## the gas-phase abstraction HfI4 + SiCl3 → HfI3 + SiCl3I
ωB97M-V//ωB97X-D3(BJ) results
remark: this method missed its lab check on activation energies; the saddle lies below the separated products; part of the path wasn't followed, so the barrier may be higher; strong spin-orbit coupling is left out
transition-state enthalpy at 298 K (relative to the separated reactants, doublet path): 22.4 kJ/mol

## gas-phase protolysis Ru(CH3)Cp(CO)2 + HCOOH → Ru(HCOO)Cp(CO)2 + CH4
ωB97M-V//ωB97X-D3(BJ) results
remark: this method missed its lab check on activation energies; one step's saddle wasn't found in DFT
transition-state enthalpy at 298 K (relative to the separated reactants, singlet path, step 1 of 2): 102.9 kJ/mol

## gas-phase ligand-exchange reaction Pt(CH₂CHCH₂)₂ + SiCl(CH₃)₃ → Pt(CH₂CHCH₂)Cl + Si(CH₂CHCH₂)(CH₃)₃
r2SCAN-D4//ωB97X-D3(BJ) results
remark: not checked against measurements; part of the path wasn't followed, so the barrier may be higher
transition-state enthalpy at 298 K (relative to the separated reactants, singlet path, step 1 of 2): 91.3 kJ/mol

## gas-phase ligand exchange TiCpCl3 + AlH3 → TiHCl3 + AlH2Cp
ωB97M-V//ωB97X-D3(BJ) results
remark: not checked against measurements; one step's saddle wasn't found in DFT
transition-state enthalpy at 298 K (relative to the separated reactants, singlet path, step 1 of 2): 28.4 kJ/mol